1. tetragonal Ta₂MoO₆ [#136]: r2SCAN+U computed band gap 0.90 eV
2. monoclinic BaSn(PO₄)₂ [#12]: HSE06 computed band gap 5.94 eV; vs observed: optical gap 3.65 eV (UV absorption edge, UV-Vis absorption)
3. monoclinic Ta₂O₅ (tantala) [#12]: HSE06 computed band gap 4.71 eV; vs observed: Ta2O5 (phase not stated): band gap 3.9 eV
4. MgCoGa [Pmmm]: r²SCAN computed band gap 0.00 eV
5. monoclinic Ca₂Au₃Zn₂ [#12]: r²SCAN computed band gap 0.00 eV
6. BaGeS3 [P21/c]: HSE06 computed band gap 3.46 eV
7. C8H10BaN4O8 [P-1]: HSE06 computed band gap 4.77 eV
8. monoclinic Mg₂ScTaN₄ [#10]: r²SCAN computed band gap 0.79 eV
9. LiTaO3 [C2/m]: HSE06 computed band gap 5.17 eV; vs observed: LiTaO3 (R3c): band gap 4.7 eV
10. CsRb2Cl3 [Immm]: HSE06 computed band gap 6.24 eV
11. orthorhombic Fe₆NiGe₆ [#71]: HSE06 computed band gap 0.00 eV
12. lishizhenite (ZnFe₂(SO₄)₄·14H₂O): r2SCAN+U+rVV10 computed band gap 2.56 eV
13. (NH4)2NaRh(NO2)6 [Fm-3]: HSE06 computed band gap 4.48 eV
14. rhombohedral K₃Np₃SnSe₈ [#166]: HSE06 computed band gap 0.00 eV
15. cubic KCaRhH₆ [#216]: HSE06 computed band gap 4.26 eV
16. rhombohedral Ag₆ReCl₁₂ [#148]: HSE06 computed band gap 0.00 eV